{"formula": "Pd6CuIn5", "sg": "Immm", "xc": "r²SCAN", "4d orbital population per Pd atom (occupied states)": 9.4, "mean energy of the filled palladium 4d states measured from the Fermi level [eV]": -3.26, "3d orbital population per Cu atom (occupied states)": 9.8, "mean energy of the filled copper 3d states measured from the Fermi level [eV]": -2.26, "5s orbital population per In atom (occupied states)": 1.0, "mean energy of the filled indium 5s states measured from the Fermi level [eV]": -6.73}
{"formula": "Hf2ZnGe", "sg": "P21/m", "xc": "r²SCAN", "mean Bader effective charge QB of Hf [e]": 1.40, "mean Bader effective charge QB of Zn [e]": -1.18, "mean Bader effective charge QB of Ge [e]": -1.62}
{"formula": "RbLiTlI3", "sg": "P21/m", "xc": "r²SCAN+rVV10", "absolute value of the nuclear quadrupole coupling constant of lithium [MHz]": 0.033, "highest Li NQR frequency [MHz]": 0.019, "electric field gradient Vzz at Tl [×10²¹ V/m²]": 3.82, "electric field gradient asymmetry η at the thallium nucleus": 0.67}
{"formula": "RbCr2Cl6", "sg": "P-31m", "xc": "r²SCAN+U+rVV10 shifted to the HSE06 gap", "RI (long-wavelength limit)": 2.41, "clamped-ion dielectric permittivity ε(∞)": 5.80, "real part of the complex refractive index at 589 nm": 1.81, "double refraction at long wavelengths": 1.495, "birefringence at a wavelength of 589 nm": 0.235, "direct absorption edge (α = 1 μm⁻¹) [eV]": 0.58}
{"formula": "Na3MnCr2Te6", "sg": "C2/m", "xc": "r²SCAN+rVV10", "E_f [eV/atom]": -0.72}
{"formula": "La2Zn2O5", "sg": "Pnma", "xc": "r²SCAN", "2p orbital population per O atom (occupied states)": 5.0, "occupied O 2p band centre relative to the VBM [eV]": -3.18}
{"formula": "PtCuIn", "sg": "P4/nmm", "xc": "r²SCAN", "N(EF) [per eV per atom]": 0.38}
{"formula": "Y6Pt2Te3S", "sg": "C2/m", "xc": "r²SCAN+rVV10", "small-sphere absorption in water over the 400–700 nm range [μm²/μm³]": 11, "small-sphere absorption in water over the 700–1350 nm range [μm²/μm³]": 14}
{"formula": "Ba2CrSnO6", "sg": "I4/mmm", "xc": "r²SCAN+U", "mean Ba Bader volume [Å^3]": 20.5, "mean Cr Bader volume [Å^3]": 7.0, "mean Sn Bader volume [Å^3]": 9.6, "mean O Bader volume [Å^3]": 12.2}
{"formula": "TiO2-II", "sg": "Pbcn", "xc": "r²SCAN", "ΔE(VB1–VB2) [eV]": 0.00}
{"formula": "Ba3YSb2O9", "sg": "P-3m1", "xc": "r²SCAN", "optical dielectric constant (real part, 633 nm)": 4.1, "optical dielectric constant (imaginary part, 633 nm)": 1.1}
{"formula": "Ga2AlTe3", "sg": "C2/m", "xc": "r²SCAN+rVV10", "average electron effective mass [m0]": 0.45}
{"formula": "SrNiAl4Si2", "sg": "P4/mmm", "xc": "r²SCAN", "elastic shear modulus [GPa]": 62.1, "elastic modulus [GPa]": 152, "ν": 0.22, "D_calc [g/cm^3]": 3.65, "bulk modulus [GPa]": 91.5, "universal elastic anisotropy index": 0.04}
{"formula": "Cr4Mn2Al3C3", "sg": "C2/c", "xc": "r²SCAN", "2p orbital population per C atom (occupied states)": 3.3, "mean energy of the filled carbon 2p states measured from the Fermi level [eV]": -4.69}
{"formula": "SrLaMnSnO6", "sg": "P1", "xc": "r²SCAN+U shifted to the HSE06 gap", "refractive index for 589 nm light polarised at an angle of 50° to the a-axis": 2.15, "refractive index for 589 nm light polarised at an angle of 42° to the a-axis": 2.21, "n(589 nm) at 34° from the b axis": 2.21}
{"formula": "CrPSe2S2", "sg": "C2/m", "xc": "r²SCAN+rVV10", "Néel temperature TN [K]": 36, "magnetic transition temperature (MFA) [K]": 118, "Weiss temperature [K]": 118, "energy width of the spin-wave spectrum [meV]": 41}